DFT results

| Compound | Space group | Method | Calculated least direct gap [eV] |
|---|---|---|---|
| NaYbS2 | R-3m, No. 166 | DFT-HSE06 | 2.24 |